{"compound": "the reaction MoO2Br2(g) + 2/9 (CH3)3CNH2(g) → Mo(s) + 8/9 CO2(g) + 1/9 N2(g) + 2 HBr(g) + 2/9 H2O(g)", "method": "r2SCAN+rVV10//rev-vdW-DF2", "remark": "this method missed its lab check, putting depositions too far uphill", "electronic reaction energy [eV]": 2.10, "reaction free energy with each gas at 1 bar (200 °C) [eV]": 0.67, "reaction free energy with each gas at 1 bar (300 °C) [eV]": 0.42, "reaction free energy with each gas at 1 bar (400 °C) [eV]": 0.17}
{"compound": "reaction 1/2 [RuCl2(CO)3]2(g) + SiH4(g) → Ru(s) + SiCl2(g) + 3 CO(g) + 2 H2(g)", "method": "optB88-vdW//rev-vdW-DF2", "remark": "this method missed its lab check, putting depositions too far uphill", "electronic reaction energy [eV]": 3.02, "reaction free energy with each gas at 1 bar (200 °C) [eV]": -0.35, "reaction free energy with each gas at 1 bar (300 °C) [eV]": -0.98, "reaction free energy with each gas at 1 bar (400 °C) [eV]": -1.61}